First-principles data

| Crystal | Symmetry | Case | Functional | net magnetization [μ_B/atom] |
|---|---|---|---|---|
| NiSr3As2O9 | P-3m1 | - | PBEsol | 0.14 |
| OsLaRa2O6 | Fm-3m | +1% biaxial strain in the (001) plane | PBEsol | 0.29 |
| CuCl2 | - | sheet, +2.4% uniaxial strain in its plane, at right angles to a shortest lattice vector, other dimensions held | LDA | 0.00 |
| Pt4Fe2MoCu | P4/mmm | - | PBEsol | 0.84 |